Calculated properties

Task: estimate the r²SCAN result for ordered KCl0.75Br0.25 (#166) (+3% (0001) biaxial strain).
Answer: hole mass (harmonic mean over directions) 2.611 m_e, energy relative to the unstrained cell 4.367 meV/atom and mean in-plane stress, positive in tension 0.701 GPa

Q: What does GFN1-xTB (tight binding) give for Ge2Si (I-4m2) (-1% biaxial strain in the (110) plane) (remark: doubtful: the gap is so narrow that the bands may be inverted)?
A: The hole mass (harmonic mean over directions) is 0.125 m_e.

Task: estimate the r²SCAN result for Ge7Si5 (R3).
Answer: hole mass (harmonic mean over directions) 0.165 m_e

Task: estimate the TPSS result for TaNbO5 (#6) (remark: doubtful).
Answer: hole mass (harmonic mean over directions) 2.170 m_e